Simulation summary

Calculations on InSc2ZnN (space group P4/mmm, No. 123) (fixed MgSc2InN cell) with r2SCAN (remark: doubtful) yield an isotropically averaged Drude plasma energy of 2.935 eV, a c-axis Drude plasma frequency of 2.831 eV and an out-of-plane (c-axis) ρλ product of 34.86 10⁻¹⁶ Ω m².
With LDA, we obtain for Pt2YCa (space group P4/mmm, No. 123) (ε_[001] = -1.5%, uniaxial) a mean atomic volume of 19.8 Å³ per atom.
Calculations on ZrTi2S4Se2 (space group P3m1, No. 156) with r2SCAN+D3(BJ) yield a mean atomic volume of 21.2 Å³ per atom.
Calculations on ilmenite nickel(II) titanate (space group R-3, No. 148) with PBEsol+SOC (remark: not the ground state) yield a maximum atom-resolved spin moment of 1.512 Bohr magnetons and a highest atom-resolved orbital moment mL in absolute value of 0.148 Bohr magnetons. In the lab, it shows an ordered moment of 2.25 μB (ilmenite, for Ni).
Calculations on ordered In0.2Ga0.8P0.6As0.4 (space group R3m, No. 160) (ε_[11-20] = +1%, uniaxial) with r2SCAN yield a lowest zone-center optical phonon frequency (negative if imaginary) of 44.98 1/cm.
Calculations on V3B4 (space group Immm, No. 71) (+2% uniaxial deformation along [100], cell otherwise fixed) with PBEsol (remark: without LO-TO splitting) yield a top zone-centre optical mode of 905 1/cm.
Calculations on VWRuC (space group P-6m2) with HSE06 yield an E_form of -0.27 eV/atom.
With r2SCAN, we obtain for SnPd2Ag (space group P4/mmm, No. 123) a density ρ of 10.80 g/cm³, a nearest-neighbor distance averaged over all atoms of 2.812 Å, an average bond length from Pd to its 12 closest atoms of 2.902 Å and an average bond length from Ag to its 12 closest atoms of 2.902 Å.
Calculations on Ta3C2 (space group P-3m1, No. 164) with rev-vdW-DF2 yield a mean atomic volume of 12.7 Å³ per atom.
Calculations on Mn2GeSe4 (space group I-42m, No. 121) with TASK yield a maximum atom-resolved spin moment of 4.288 Bohr magnetons.
With PBEsol, we obtain for HfMo3Ga2C2 (space group P3m1) a calculated electronic band gap of 0.00 eV.
Calculations on Rh5Ti3 (space group P4/mmm, No. 123) with optB86b-vdW yield an electronic DOS in a window of about ±0.2 eV centered on the Fermi energy of 0.869 states/eV per atom.